Calculated properties

compound & theory & base-10 logarithm of the forward reaction rate constant in s⁻¹ at 200 °C & base-10 logarithm of the forward reaction rate constant in s⁻¹ at 300 °C & base-10 logarithm of the forward reaction rate constant in s⁻¹ at 400 °C & log10 of the reverse rate coefficient in s⁻¹ per surface site at 300 °C, for unit coverages of the reacting species \\
\hline
the reaction SiN(CH3)2* → N(CH3)2* + Si* on Si-terminated NiSi2(111) & harmonic transition-state theory on RPBE//rev-vdW-DF2 & 7.3 & 8.3 & 9.1 & 4.5 \\